First-principles data

## hexagonal NbRbS2 [P-6m2]
r²SCAN results
formation energy: -1.3 eV per atom

## ScAgSe2 [P-421m]
r²SCAN results
incompressibility: 65 GPa

## W3MoCo2 [Fmm2], on the lattice of Nb3MoCo2
optB88-vdW results
average DOS within approximately ±0.2 eV of the Fermi level: 1.044 states/eV per atom

## Mo2SnN [P63/mmc]
r2SCAN+SOC results
average DOS within approximately ±0.2 eV of the Fermi level: 0.748 states/eV per atom